[LDA (VWN)] Ag7In3 (space group P3m1), +0.8% uniaxial strain along [0001]: density of states N(E) averaged over approximately EF ± 0.2 eV = 0.346 states/eV per atom
[PBEsol] SnSiO4 (space group I4_1md), under biaxial strain of -2.4% in the (001) plane: CBM effective mass = 0.28 mₑ
[r2SCAN] MgO (space group P42/mnm), on the lattice of ZnO: bulk modulus B0 = 118 GPa; vs lab value: unstrained MgO (magnesiowustite): bulk modulus = 160 GPa (isothermal)
[r2SCAN] Cu2In2SSe3 (space group C2) (remark: doubtful: it includes the strain energy of another functional's geometry): ΔEf = -0.58 eV per atom
[r2SCAN] NiRu (space group P4/mmm), on the lattice of NiFe: lowest ω_opt(Γ) (< 0 if imaginary) = 218.8 cm^-1
[GFN1-xTB (tight binding)] SnSi7C5Ge3 (space group Pm), under biaxial strain of +0.75% in the (010) plane: theoretical bandgap = 0.00 eV
[r²SCAN+rVV10] ScCd (space group Pm-3m), keeping the AuCd lattice: theoretical bandgap = 0.00 eV
[PBEsol] MoW2 (space group P-3m1): ρλ figure of merit for basal-plane transport = 7.427 10⁻¹⁶ Ω m², c-axis resistivity–mean free path product = 7.399 10⁻¹⁶ Ω m²